r2SCAN gives neutral nickel on the hafnium site (Ni_{Hf}) (15-fold site) in Hf5IrNi2 [Fmmm, #69] (32-atom supercell, elemental reference states) an E_form of 0.88 eV. LDA predicts that a neutral missing rubidium atom (v_{Rb}) in As2Cu2K3Rb [Pm, #6] (32-atom supercell, elemental reference states) (remark: doubtful: it includes the strain energy of another functional's geometry) has an E_form of 1.63 eV. SG4 gives a neutral Se-on-Cd antisite in Pb2CdSe2Te [Immm] (30-atom cell, from the pure elements) (remark: doubtful: it includes the strain energy of another functional's geometry) an E_form of 1.54 eV. r²SCAN-L predicts that neutral vanadium on the palladium site in PdSi3Ti3V [Pm, #6] (32-atom supercell, elemental reference states) (remark: doubtful: it includes the strain energy of another functional's geometry) has an E_form of 0.03 eV. MACE-MPA-0+D3(BJ) (machine-learned potential) predicts that a neutral Mg vacancy in CsMg2Zn2As3 [P-4m2] (32-atom cell, from the pure elements) has an E_form of 1.79 eV. r²SCAN+rVV10 gives neutral silver on the palladium site (Ag_{Pd}) (6-fold site) in AgAuO4Pd2 [P2/m, #10] (24-atom supercell, elemental reference states) an E_form of 1.70 eV. LDA predicts that a neutral oxygen interstitial (O_{i}) in CaCs2Se2 [C2/c, #15] (30-atom supercell, elemental reference states) (remark: doubtful: it includes the strain energy of another functional's geometry) has an E_form of -1.62 eV. r²SCAN+SOC gives a neutral H interstitial in PdAu3 [Pmm2] (32-atom cell, Pd-rich) (remark: doubtful: it includes the strain energy of another functional's geometry) an E_form of 0.18 eV. r²SCAN+rVV10 gives neutral iron on the aluminum site (Fe_{Al}) (site 2 of 2) in Al2FeLaO6 [R3, #146] (40-atom supercell, elemental reference states) (remark: not the ground state) an E_form of 4.46 eV. PET-OMat-S (machine-learned potential) predicts that neutral niobium on the aluminum site (Nb_{Al}) in AlCo5NbTi [P4/mmm, #123] (32-atom supercell, elemental reference states) has an E_form of 2.39 eV. PBEsol predicts that a neutral native ruthenium interstitial (Ru_{i}) in hcp Ru [P6_3/mmc, #194] (36-atom supercell, elemental reference states) has an E_form of 10.46 eV. r2SCAN predicts that a neutral missing vanadium atom (Va_{V}) in O6UV2 [P-31m, #162] (27-atom supercell, elemental reference states) (remark: doubtful: it includes the strain energy of another functional's geometry) has an E_form of 4.93 eV.